Calculations on Zr2B (space group R3m, No. 160) with HSE06 hybrid DFT yield a density of electronic states g(E) within roughly 0.2 eV on either side of the Fermi level of 0.430 states/eV per atom.
With HSE06 hybrid DFT, we obtain for CrGeN2 (space group P6_3/mmc, No. 194) a density of electronic states g(E) within roughly 0.2 eV on either side of the Fermi level of 0.190 states/eV per atom.
With optB88-vdW, we obtain for SnTe (space group Cmcm) a frequency of the lowest Γ-point optical mode (negative values denote imaginary frequencies) of 17.58 cm-1.
With r2SCAN meta-GGA, we obtain for CaSnF6 (space group P312, No. 149) (under 4 GPa) (remark: without LO-TO splitting) a highest optical phonon frequency at Γ of 614 cm-1.
With r2SCAN meta-GGA, we obtain for A15 Nb3Ir a density of electronic states g(E) within roughly 0.4 eV on either side of the Fermi level of 0.678 states/eV per atom, an isotropic shear modulus μ (Hill approximation) of 111.6 GPa, an E_Hill of 289.1 GPa, a c11 of 451.3 GPa, a c12 of 127.7 GPa and a c44 of 86.64 GPa.
With BLYP, we obtain for SrCu2Te2 (space group I4/mmm) (-2.4% uniaxial strain along [100]) a strain energy per atom of 3.712 meV/atom and a longitudinal stress in uniaxial tension (+) or compression (−) of -1.889 GPa.
Calculations on RhNi3Al4 (space group Im-3m, No. 229) with PET-OMat-S (machine-learned potential) yield a bulk modulus B of 164 GPa.
With r2SCAN meta-GGA, we obtain for Cs4Cu3Ag (space group Pmm2) a V/N of 39.8 Å^3/atom.